DFT results

| crystal | symmetry | system | method | remark | result |
|---|---|---|---|---|---|
| In₂B₅N₆P | No. 160 | lattice fixed to that of Ga₂B₅N₆P | r2SCAN+SOC | - | electronic DOS in a window of about ±0.4 eV centered on the Fermi energy 0.137 states/eV per atom |
| Ru₆ZrSi₄ | No. 187 | - | HSE06 | - | electronic DOS in a window of about ±0.4 eV centered on the Fermi energy 0.495 states/eV per atom |
| GaAlPt₂Ge₂ | No. 115 | - | HSE06 | - | electronic DOS in a window of about ±0.4 eV centered on the Fermi energy 0.252 states/eV per atom; E_mix (ref. PtAlGe and PtGaGe, both F-43m) -0.392 meV atom⁻¹ |
| Mo₂Ti₂S₅Te₃ | No. 156 | uniaxial [1-100] strain of +0.75% | HSE06+D3(BJ) | - | electronic DOS in a window of about ±0.4 eV centered on the Fermi energy 0.213 states/eV per atom; energy relative to the unstrained structure 0.213 meV atom⁻¹; applied uniaxial stress (σ > 0 for tension) 0.846 GPa |
| Zr6Al3CN2 | C2/m | - | WC | - | electronic DOS in a window of about ±0.4 eV centered on the Fermi energy 0.377 states/eV per atom |
| Sn₃Si₄C₃ | No. 8 | - | LDA | - | electronic DOS in a window of about ±0.4 eV centered on the Fermi energy 0.169 states/eV per atom |
| InHf₃ | No. 69 | - | r2SCAN+D3(BJ)-ATM | doubtful: the average over energy may be far from the value at the Fermi level itself, and can even change the other way | electronic DOS in a window of about ±0.4 eV centered on the Fermi energy 0.762 states/eV per atom |
| W₃S₈O | No. 65 | - | HSE06 | - | electronic DOS in a window of about ±0.4 eV centered on the Fermi energy 0.355 states/eV per atom; G_VRH 48.76 GPa; VRH-averaged elastic modulus E 123.5 GPa; Γ-point frequency of the computational cell's topmost phonon branch 508.4 1/cm; Poisson's ratio (Voigt–Reuss–Hill average) 0.266; aggregate compressional wave velocity V_P 5.906 km s⁻¹ |
| Cu₄CdMgO₆ | No. 25 | - | PBEsol | doubtful: a missing or small moment may come from starting with too little spin, or none | electronic DOS in a window of about ±0.4 eV centered on the Fermi energy 0.324 states/eV per atom |
| Ni₅Ge | No. 10 | - | r2SCAN | doubtful: the cells may be in different spin or electronic states, so their differences needn't come from the stated change | electronic DOS in a window of about ±0.4 eV centered on the Fermi energy 0.857 states/eV per atom |
| In₅ZnHf₂Li₄ | No. 139 | - | HSE06 | - | electronic DOS in a window of about ±0.4 eV centered on the Fermi energy 0.306 states/eV per atom; E_mix (ref. Li₂HfZn₃ and Li₂HfIn₃, both P4/mmm) -0.471 meV atom⁻¹ |
| RuNi₃Nb₈ | No. 12 | -2% isotropic strain within the (001) plane | PBEsol | - | electronic DOS in a window of about ±0.4 eV centered on the Fermi energy 0.981 states/eV per atom; energy relative to the unstrained structure 10.46 meV atom⁻¹; mean in-plane normal stress in the tension-positive convention -5.370 GPa |
| Mn₆Ta₃ZrHf₂ | No. 65 | - | optB88-vdW | - | electronic DOS in a window of about ±0.4 eV centered on the Fermi energy 0.895 states/eV per atom; largest single-site spin moment (m_max) 0.007 Bohr magnetons |
| Ni₂PdCu | No. 10 | - | r2SCAN+rVV10 | - | electronic DOS in a window of about ±0.4 eV centered on the Fermi energy 0.902 states/eV per atom; spin polarisation of the electronic states near the Fermi level -63.44 %; largest single-site spin moment (m_max) 0.793 Bohr magnetons |
| Pb₅Se₇ | No. 12 | lattice fixed to that of Sn₅Se₇ | PBEsol | - | electronic DOS in a window of about ±0.4 eV centered on the Fermi energy 0.473 states/eV per atom |
| SnWTa₂Se₈ | No. 156 | - | rSCAN | - | electronic DOS in a window of about ±0.4 eV centered on the Fermi energy 0.417 states/eV per atom |
| Cu₂SrO₃ | No. 65 | - | PBEsol | - | electronic DOS in a window of about ±0.4 eV centered on the Fermi energy 0.300 states/eV per atom |
| In₂Pt₄CdMgBa₂ | No. 21 | - | HISS+SOC | - | electronic DOS in a window of about ±0.4 eV centered on the Fermi energy 0.395 states/eV per atom; E_mix (ref. BaMgPt₂In and BaCdPt₂In, both I-4m2) -1.982 meV atom⁻¹ |
| Ga₆Ni₂ZrHf₃ | No. 160 | - | PBEsol | - | electronic DOS in a window of about ±0.4 eV centered on the Fermi energy 0.753 states/eV per atom; G_VRH 82.02 GPa; VRH-averaged elastic modulus E 207.0 GPa; Γ-point frequency of the computational cell's topmost phonon branch 305.6 1/cm; E_mix (ref. Hf₂NiGa₃ and Zr₂NiGa₃, both R-3m) 0.442 meV atom⁻¹; Poisson's ratio (Voigt–Reuss–Hill average) 0.262 |
| 9R-RuBaO₃ | No. 166 | under +5.4% shear between [1-100] and [11-20] | r2SCAN+SOC | - | electronic DOS in a window of about ±0.4 eV centered on the Fermi energy 0.577 states/eV per atom |
| Pt₈Ru₃Fe | No. 12 | - | PBEsol | not the ground state; doubtful | electronic DOS in a window of about ±0.4 eV centered on the Fermi energy 1.124 states/eV per atom; E_mix (ref. RuPt₂ and FePt₂, both I4/mmm) 2.107 meV atom⁻¹ |
| GaAlCu₄S₆ | No. 8 | +2.4% isotropic strain within the (001) plane | MS-B86bl | - | electronic DOS in a window of about ±0.4 eV centered on the Fermi energy 0.542 states/eV per atom |
| Pd2AuSn2 | C2/m | - | OFR2 | - | electronic DOS in a window of about ±0.4 eV centered on the Fermi energy 0.306 states/eV per atom |
| Hf2Ti3VIn2C2 | Fmmm | - | r2SCAN+SOC | - | electronic DOS in a window of about ±0.4 eV centered on the Fermi energy 0.728 states/eV per atom |